MgZr$_{4}$Ag (space group P4/mmm) was studied in HSE06 hybrid DFT, where its calculated band gap equals 0.00 eV.
SnSe2O6 (space group P21/c) was studied in HSE12s+SOC, where its calculated band gap equals 5.19 eV.
CoIr$_{3}$Sb$_{4}$Se$_{4}$ (space group R3) was studied in HSE06 hybrid DFT, where its calculated band gap equals 1.60 eV.
Within HSE06 hybrid DFT, TaNiSi (space group F-43m) (at 20 GPa) is found to have a calculated band gap of 0.00 eV.